DFT results

Task: estimate the PBEsol result for WNbCN (P4/mmm).
Answer: E_f -0.37 eV per atom

Q: What does HSE06 give for BaSrCo4O8 (P-31m) (remark: not the ground state; doubtful: the run may have ended in a false, metastable or unconverged electronic or spin state)?
A: The largest local magnetic moment (spin contribution) is 2.081 μ_B.

Q: What does r²SCAN give for PdGeS (Pca21) (+1.5% equibiaxial strain in (010))?
A: The lowest photon energy hν with α ≥ 10 μm⁻¹ is 0.967 eV, the reflectance at 589 nm is 54.59 %, the refractive index at 589 nm is 4.837, the k (589 nm) is 2.922, the refractive index at 193 nm is 1.409 and the k (193 nm) is 1.722.

Task: estimate the HSE06 result for MgCdHg4P4 (C2/m).
Answer: theoretical energy band gap 0.00 eV

Q: What does HSE06+D3(BJ) give for PtTa2Te6 (C2/m) (remark: doubtful: it includes the strain energy of another functional's geometry)?
A: The E_f is -0.41 eV per atom.

Q: What does SOGGA11 give for C4H4O2 (P21) (at 1 gigapascals)?
A: The theoretical energy band gap is 3.70 eV.

Task: estimate the optB88-vdW result for C22H10Cl4N2 (P-1) (at 1.5 gigapascals) (remark: doubtful).
Answer: hole effective mass m_h* harmonically averaged over directions 2.259 mₑ

Q: What does r²SCAN give for MgSc2N (P63/mmc) (-1.5% biaxial strain in the (0001) plane)?
A: The relative change in the (0001) interplanar spacing is 0.485 %.

Task: estimate the PBEsol result for hexagonal SrNiO3 (P63/mmc) (at 9 gigapascals).
Answer: atomic volume 10.9 Å^3/atom

Q: What does PBEsol give for Ti2PtNiSi2 (R3m)?
A: The lowest zone-center optical phonon frequency (negative if imaginary) is 125.5 1/cm, the lowest photon energy hν with α ≥ 10 μm⁻¹ is 1.475 eV, the reflectance at 589 nm is 57.88 %, the refractive index at 589 nm is 5.503, the k (589 nm) is 3.157 and the refractive index at 193 nm is 1.742.

Q: What does r²SCAN give for ScAgSn2Se4 (P-1) (P2/m order)?
A: The atomic volume is 24.5 Å^3/atom.

Q: What does HSE06 give for Cs5AuO2Te (P4/mmm) (-0.75% [001] uniaxial strain)?
A: The lowest photon energy hν with α ≥ 10 μm⁻¹ is 3.224 eV, the reflectance at 589 nm is 10.67 %, the refractive index at 589 nm is 1.970, the k (589 nm) is 0.000, the refractive index at 193 nm is 1.454 and the k (193 nm) is 0.549.